DFT results

Crystal  System  Functional  Remark  Result
a-InGaZnO (In:Ga:Zn = 2:1:2)  O atom (bonded to 2 In and 2 Zn; 3.54 Å from the defect) at an O vacancy with one H 2.2 Å away (charge -1; as H on metal; the missing O was bonded to 3 In and 1 Ga; the metals nearest to the vacant site are Ga at 1.6 Å, In at 2.2 Å, In at 2.5 Å, In at 2.5 Å and Ga at 3.4 Å)  r2SCAN  such values missed their lab check; a learned potential made the glass; it may ionize in a larger cell; metals trap two of the electrons, and in HSE06 such forms are almost never as stable as charge +1; the sign means little, as η is near 1  quadrupole coupling C_Q of ¹⁷O 2.29 MHz; field-gradient asymmetry η 0.96
underdense amorphous InGaZnO4 of density 5.53 g/cm³  O atom (bonded to 1 In and 2 Zn; 3.01 Å from the defect) at two interstitial H from a split H2 (charge 0; as one H on metal and a hydroxyl; the metals nearest to either H are Zn at 1.6 Å, Ga at 2.4 Å, Zn at 2.5 Å, Ga at 2.6 Å and Zn at 2.7 Å)  r2SCAN  such values missed their lab check; a learned potential made the glass  quadrupole coupling C_Q of ¹⁷O 4.92 MHz; field-gradient asymmetry η 0.53
InP (F-43m) with Ca on 6.25% of the In sites (1.2×10²¹ cm⁻³)  periodic array of neutral dopants, at the undoped r2SCAN+rVV10 lattice, no spin-orbit coupling  LAK on r2SCAN geometries  not checked against measurements  band velocity relative to the undoped band's (corrected for the array's band folding, at the Fermi surface) 0.72; spectral weight kept by the unfolded band (at the Fermi surface) 76 %; share of the band on Ca (at the Fermi surface) 3.7 %; share of the band on the replaced atom before doping (at the Fermi surface) 1.7 %
clean Al(111) surface  C atom (bonded to 3 H and Al; one of 2 alike) of intact adsorbed AlMe2(OiPr), coverage 0.91 × 10¹⁴ cm⁻²  PBEsol ΔSCF on r2SCAN+rVV10 geometries  not checked against measurements  core-level C 1s binding-energy shift (relative to C bonded to 3 H and Al in gaseous AlMe2(OiPr), after adding the adsorbate-free surface's work function) -1.99 eV